Simulation summary

LaAlSi2 (P-3m1, No. 164) by r2SCAN => resistivity at 300 K of a square wire 8 nm wide in r2SCAN 35.1 μΩ cm
Ba2TlBi (Amm2, No. 38) by r2SCAN => formation energy -0.83 eV per atom
TlSnSeCl (Pmmn, No. 59) by HSE06 => calculated band gap 1.28 eV
LiMoIr8 (P4/m) by r2SCAN => volume 14.1 Å³ per atom